When Zr5Sb (Cmmm) is calculated with r2SCAN, the interband ε2 (3 eV) is 15 and the interband ε2 (5 eV) is 9.2. We ran r2SCAN on hexagonal ZrRuGa (P-62m) and found that its interband ε2 (3 eV) is 22 and its interband ε2 (5 eV) is 9.7. We ran r2SCAN on SrNi3Au2 (P6/mmm) and found that its interband ε2 (3 eV) is 10 and its interband ε2 (5 eV) is 3.9. When rhombohedral Ni2IrPd (R-3m) is calculated with r2SCAN, the interband ε2 (0.5 eV) is 145, the interband ε2 (0.75 eV) is 106, the interband ε2 (1 eV) is 68, the interband ε2 (1.25 eV) is 42, the interband ε2 (1.5 eV) is 36 and the interband ε2 (2 eV) is 24. We ran r2SCAN on tetragonal TiNbMn (I4mm) and found that its interband ε2 (0.5 eV) is 91, its interband ε2 (0.75 eV) is 35, its interband ε2 (1 eV) is 24, its interband ε2 (1.25 eV) is 22, its interband ε2 (1.5 eV) is 28 and its interband ε2 (2 eV) is 41. When tetragonal Y2Zn7Ga (P-4m2) is calculated with r2SCAN, the interband ε2 (0.5 eV) is 50, the interband ε2 (0.75 eV) is 43, the interband ε2 (1 eV) is 22, the interband ε2 (1.25 eV) is 21, the interband ε2 (1.5 eV) is 15 and the interband ε2 (2 eV) is 11. When ZrNbAl (I4/mmm) is calculated with r2SCAN, the interband ε2 (0.5 eV) is 48, the interband ε2 (0.75 eV) is 37, the interband ε2 (1 eV) is 33, the interband ε2 (1.25 eV) is 27, the interband ε2 (1.5 eV) is 23 and the interband ε2 (2 eV) is 17. We ran r2SCAN on orthorhombic Ba3Pt4Sn4 (Immm) and found that its interband ε2 (0.5 eV) is 54, its interband ε2 (0.75 eV) is 32, its interband ε2 (1 eV) is 26, its interband ε2 (1.25 eV) is 28, its interband ε2 (1.5 eV) is 22 and its interband ε2 (2 eV) is 11. We ran r2SCAN on orthorhombic Ni3Sb2 (Ibam) and found that its interband ε2 (0.5 eV) is 56, its interband ε2 (0.75 eV) is 55, its interband ε2 (1 eV) is 52, its interband ε2 (1.25 eV) is 39, its interband ε2 (1.5 eV) is 32 and its interband ε2 (2 eV) is 22. We ran r2SCAN on tetragonal LuPt2Si2 (P4/nmm) and found that its interband ε2 (3 eV) is 9.9 and its interband ε2 (5 eV) is 8.7. When monoclinic Ca3Au2Ge4 (C2/m) is calculated with r2SCAN, the interband ε2 (0.5 eV) is 23, the interband ε2 (0.75 eV) is 32, the interband ε2 (1 eV) is 28, the interband ε2 (1.25 eV) is 17, the interband ε2 (1.5 eV) is 13 and the interband ε2 (2 eV) is 16. When CaSc2Pd4Ga (R-3m) is calculated with r2SCAN, the interband ε2 (3 eV) is 8.1 and the interband ε2 (5 eV) is 9.9. We ran r2SCAN on orthorhombic TiIr (Cmcm) and found that its interband ε2 (0.5 eV) is 29, its interband ε2 (0.75 eV) is 31, its interband ε2 (1 eV) is 33, its interband ε2 (1.25 eV) is 32, its interband ε2 (1.5 eV) is 38 and its interband ε2 (2 eV) is 29. We ran r2SCAN on tetragonal ScCo2NiB (P4/mmm) and found that its interband ε2 (0.5 eV) is 36, its interband ε2 (0.75 eV) is 33, its interband ε2 (1 eV) is 26, its interband ε2 (1.25 eV) is 25, its interband ε2 (1.5 eV) is 30 and its interband ε2 (2 eV) is 23. We ran r2SCAN on trigonal Hf4GeAs3 (P-3m1) and found that its interband ε2 (0.5 eV) is 31, its interband ε2 (0.75 eV) is 27, its interband ε2 (1 eV) is 26, its interband ε2 (1.25 eV) is 31, its interband ε2 (1.5 eV) is 23 and its interband ε2 (2 eV) is 16. We ran r2SCAN on tetragonal NbPd6Zn (P4/mmm) and found that its interband ε2 (3 eV) is 20 and its interband ε2 (5 eV) is 7.0.